Computed values

formula  system  method  remark  result
Ba-substituted perovskite SrTiO3 (3 Ba on Sr sites per 4 formula units)  lowest arrangement found, (001) film at +1% biaxial strain, space group Pmm2, pseudocubic axes a ≤ b, single domain at 0 K and fixed strain  LDA  the same calculation in r2SCAN+rVV10 missed its lab check; for one orientation of the dopants; the cell is polar, so this may be a frozen ferroelectric's response; omits the quantum motion that keeps real SrTiO3 non-polar  average total (electronic + ionic) dielectric constant 118; out-of-plane static dielectric constant 230; static εr (E ∥ a) 61.9; static permittivity εb 61.9; zero-frequency relative permittivity for E ∥ c 230
the reaction Ta(CH3NCH2)(N(CH3)2)4* → Ta(N(CH3)2)4* + CH3NCH2* on Si-terminated TaSi2(10-12)  -  rev-vdW-DF2  this method puts whole depositions too far uphill  ΔrE for separately adsorbed species -1.36 eV
methylated a-SiO2 (SiOCH model) with 2.8 Si-CH3 and 1.4 OH per nm²  reaction C-H* + RuO4 → C-(RuO4·H)* at a full inhibitor layer of octylphosphonic acid (bound by OctPO3H2 + OH* → PC8H18O3* + H2O; 0.7 per nm²), 1.45 nm² cell, gas at 10 Pa  transition-state theory on HSE06-D3(BJ)//r2SCAN+rVV10  not checked against measurements; an unconfirmed saddle; one patch of a glass that a learned potential made; the slab may have a lower form; with estimated vibrations  log10 of the site-normalized net reaction rate in s⁻¹ at 150 °C, with competing channels neglected -7.4; log10 of the site-normalized net reaction rate in s⁻¹ at 250 °C, with competing channels neglected -6.0; log10 of the site-normalized net reaction rate in s⁻¹ at 350 °C, with competing channels neglected -5.0
hydrogenated amorphous silicon carbide (SiC:H) with 42% H (modelled as Si40C44H60)  one CO molecule, at one cell's lowest site, centred 2.08 Å from the nearest atom of the undisturbed glass, closest contact C to H 2.01 Å  rev-vdW-DF2 on r2SCAN+rVV10 geometries  not checked against measurements; the glass is a bond-switching model; for the intact gas, which may also react with the glass  solution energy (relative to the free gas, negative if bound) 0.36 eV
reaction CoFCl2(g) → CoCl2(g) + F(g)  -  ωB97M-V//ωB97X-D3(BJ)  not checked against measurements  D_0 2.63 eV
0.25 ML O(hcp)/Ru(0001)-(2×2)  Cl atom (bonded to Ti, and to Ru of the surface; one of 2 alike) of intact adsorbed TiCl4, coverage 0.99 per nm²  r2SCAN+rVV10  partly dissociated, with a bond stretched by over 18%; at best metastable, as a reacted form is lower; a bond of the surface opens  bond length d(Cl-Ti) 2.43 angstrom; length of the Cl-Ru bond to the substrate 2.42 angstrom; height h above the top non-H atom of the adsorbate-free slab 1.2 angstrom
rutile TiO2 with 2 Ti replaced by La and 1 oxygen vacancy in a supercell of 16 formula units  lowest arrangement found, stress-free, space group P1, the ideal rutile cell's axes a ≤ b  LDA  the same calculation in r2SCAN+rVV10 missed its lab check; the rutile cell is partly reconstructed; the rutile cell can't hold a distortion that may lower it; the cell is polar, so this may be a frozen ferroelectric's response; undoped rutile TiO2 comes out much too soft  polar soft-mode frequency ωSM along a 58 cm⁻¹; frequency of the b-polarised soft phonon 51 cm⁻¹; c-axis soft-mode frequency 58 cm⁻¹; relative contribution of the soft mode to the lattice dielectric constant along a 0.07; ratio of the soft-mode dielectric strength to the ionic permittivity along b 0.26; relative weight of the soft mode in the phonon part of the permittivity (E ∥ c) 0.12
clean (100) surface of TiN  reaction Ru(chd)(CO)3 → C9H7O3Ru* + H* (by C-H scission, on the surface's metal atoms; Ru(chd)(CO)3 = tricarbonyl(1,3-cyclohexadiene)ruthenium) at a full inhibitor layer of acetylacetone (enol) (bound by Hacac → C5H7O2* + ½ H2; 3.4 per nm²), less one molecule per cell,, 1.78 nm² cell, gas at 10 Pa  transition-state theory on r2SCAN+rVV10  not checked against measurements; from a constrained structure, not a true saddle; its electronic state is in doubt; the final products' energy is unknown; with estimated vibrations  log10 of the site-normalized net reaction rate in s⁻¹ at 150 °C, with competing channels neglected -18.3; log10 of the site-normalized net reaction rate in s⁻¹ at 250 °C, with competing channels neglected -15.2; log10 of the site-normalized net reaction rate in s⁻¹ at 350 °C, with competing channels neglected -13.0
GaP  interstitial As atom, in the growth that favours it most, with chemical potentials relative to the elements of 0 eV for As  r2SCAN with HSE06 band edges  a lower state may be missing; an unsure finite-size correction; not checked against measurements  defect formation energy ΔHD,q (q = +3, EF = EV) 3.28 eV
gaseous La(iPr-fmd)2  name: bis(N,N'-diisopropylformamidinato)lanthanum  ωB97X-D3(BJ)  -  length of the shortest bond between central La and ligand N 2.485 angstrom; maximum centre-to-ligand La–N distance 2.508 angstrom; smallest N–La–N bond angle 55 degrees; maximum bond angle θ(N-La-N) 140 degrees
InGaZnO4 quenched into the amorphous state at 3 K ps⁻¹  Zn atom (bonded to 5 O; 2.60 Å from the defect) at interstitial H (charge +1; as a hydroxyl; nearest metals Zn at 2.5 Å, Zn at 2.6 Å, In at 2.7 Å, Zn at 2.9 Å and Zn at 3.0 Å)  LAK on r2SCAN geometries  such values missed their lab check; a learned potential made the glass  ⁶⁷Zn NMR quadrupolar coupling parameter C_Q 7.4 MHz
Si–N bond-breaking step in wet etching of silicon nitride by aqueous HF (SiH-NH at one corner of a Si4(NH)6 cage cluster, H at the others)  3 further explicit waters, etchant at 1 mol/L, associative path  PBE0-D3(BJ)/SMD//B3LYP-D4  this method missed its lab check; in ωB97M-V/SMD it lies below a neighboring minimum, so is no barrier from that side  Gibbs free energy change ΔG on going from the separated reactants to the second TS (Si–N scission) at 25 °C -50.7 kJ mol⁻¹
Σ73 (661)[1-10] symmetric tilt grain boundary in fcc Cu  -  r2SCAN + Landauer transport  this method missed its lab check; may include another fault beside the boundary  RA 0.161 fΩ m²; average electron reflection coefficient 15.8 %; area-normalized Landauer conductance 0.9835 ×10¹⁵ S/m²
bare hexagonal La2O3(0001)  O atom (in CH3O; bonded to C, and to 3 La of the surface; accepting an H bond from O) of reacted MeOH (split into CH3O (on La) and H (on La and O)), coverage 0.83 per nm²  PBEsol ΔSCF on r2SCAN+rVV10 geometries  not checked against measurements; other products may be lower; a little less sure, as it converged slowly  O 1s core-level shift relative to O bonded to H and C in gas-phase methanol -3.98 eV
the aqueous cleavage of the Ti-N bond of Ti(OH)3-NHTi(OH)3 (a cluster model of the oxidised surface of a nitride of Ti) by OH⁻  3 further explicit waters, etchant at 1 mol/L, hydrolysis  LC-ωPBE-D3(BJ)/SMD//B3LYP-D4  this method missed its lab check; the change with temperature is unreliable; the metal has fewer neighbors than in many solids, so may react far more easily than its film; the metal may hold too few waters; ωB97M-V's barriers on metals are below measured ones; forms with a further bridge, which can be much lower, were left out  lg(k/s⁻¹) per bond from Eyring theory at 80 °C and c(etchant) = 1 mol/L 10.3
fluorine-passivated wurtzite ZnO(10-10) with 11.9 fluorine atoms per nm²  reaction Zn(CF3COO)* + F* + CF3COOH(g) → Zn(CF3COO)2* + HF(g) at a top Zn atom (originally bonded to 4 F and 1 O), 1.34 nm² cell  r2SCAN+rVV10  not checked against measurements; the surface is metastable, as it has a lower form  energy change on ligand uptake -1.00 eV